First-principles data

B4 ZnO, rhodium at the zinc position (Rh(Zn)), charge +2, spin 1/2, about Cs symmetry, nucleus: Zn with 4 O at 1.94 to 2.06 Å, 3.42 Å from the atom with the most spin, mean of 2 alike by DD-PBE0 on HSE06 geometries (remark: the isotropic part lacks core polarization) → isotropic ⁶⁷Zn hyperfine coupling a 2.97 MHz, axial ⁶⁷Zn hyperfine coupling b (A∥ = a + 2b) 0.73 MHz